{"formula": "Si6CGe5", "sg": "Pm", "case": "neutral Ge vacancy (site 5 of 5), 24-atom cell", "xc": "rev-vdW-DF2", "mean density of states in a window of roughly ±0.4 eV centred on EF [states/eV per atom]": 0.211}
{"formula": "In3Mg2", "sg": "No. 166", "case": "neutral V_In (next to 9 In and 3 Mg), supercell of 35 atoms", "xc": "DFT-LDA", "mean density of states in a window of roughly ±0.4 eV centred on EF [states/eV per atom]": 0.368}
{"formula": "NbHf2C3", "sg": "No. 164", "xc": "hybrid DFT (HSE06)", "mean density of states in a window of roughly ±0.4 eV centred on EF [states/eV per atom]": 0.196}
{"formula": "B2 PdSc", "case": "Ag_Pd, with 12.5% silver", "xc": "hybrid DFT (HSE06)", "remark": "doubtful", "mean density of states in a window of roughly ±0.4 eV centred on EF [states/eV per atom]": 0.507}
{"formula": "Co4TaYB4", "sg": "No. 123", "case": "neutral V_B (5-fold site), supercell of 40 atoms", "xc": "OFR2", "mean density of states in a window of roughly ±0.4 eV centred on EF [states/eV per atom]": 0.582}
{"formula": "Pt5Pd3", "sg": "R-3m", "case": "Ni substituting for Pd, 1 in 12", "xc": "DFT (r2SCAN)", "mean density of states in a window of roughly ±0.4 eV centred on EF [states/eV per atom]": 1.350, "DOS spin polarization near EF [%]": -14.44, "largest single-site spin moment (m_max) [Bohr magnetons]": 1.292}
{"formula": "Sn5Ge7", "sg": "No. 8", "case": "Si_Ge (site 2 of 7), with 7.14% silicon", "xc": "DFT (PBEsol)", "mean density of states in a window of roughly ±0.4 eV centred on EF [states/eV per atom]": 0.110}
{"formula": "Fe3Cr5Mn3Si5", "sg": "No. 160", "xc": "DFT (r2SCAN)", "remark": "doubtful", "mean density of states in a window of roughly ±0.4 eV centred on EF [states/eV per atom]": 0.422, "DOS spin polarization near EF [%]": -75.54, "largest single-site spin moment (m_max) [Bohr magnetons]": 3.236}
{"formula": "K3Sb2", "sg": "No. 15", "case": "Sr_K (14-fold site), 1 in every 18 substituted", "xc": "r2SCAN+SOC", "remark": "doubtful: the average over energy may be far from the value at the Fermi level itself, and can even change the other way", "mean density of states in a window of roughly ±0.4 eV centred on EF [states/eV per atom]": 0.594}
{"formula": "Ti2NbRh3", "sg": "P4/mmm", "case": "neutral Rh vacancy (14-fold site), 24-atom cell", "xc": "rMS-RPBEl", "mean density of states in a window of roughly ±0.4 eV centred on EF [states/eV per atom]": 0.774}
{"formula": "Pd4Pt2La2B", "sg": "No. 139", "case": "neutral V_La, supercell of 36 atoms", "xc": "DFT (PBEsol)", "mean density of states in a window of roughly ±0.4 eV centred on EF [states/eV per atom]": 0.280}
{"formula": "Co3Si", "sg": "No. 194", "xc": "r2SCAN-L", "mean density of states in a window of roughly ±0.4 eV centred on EF [states/eV per atom]": 1.220}
{"formula": "Cu3SbSe4", "sg": "No. 121", "xc": "hybrid DFT (HSE06)", "mean density of states in a window of roughly ±0.4 eV centred on EF [states/eV per atom]": 0.120}
{"formula": "Y8PSe4S3", "sg": "No. 166", "xc": "r2SCAN+SOC", "mean density of states in a window of roughly ±0.4 eV centred on EF [states/eV per atom]": 0.370}
{"formula": "AgCo4Se8", "sg": "No. 119", "xc": "AM05", "mean density of states in a window of roughly ±0.4 eV centred on EF [states/eV per atom]": 0.626}
{"formula": "PbRu8B9", "sg": "No. 160", "case": "well-separated dopants", "xc": "SCAN", "mean density of states in a window of roughly ±0.4 eV centred on EF [states/eV per atom]": 0.290}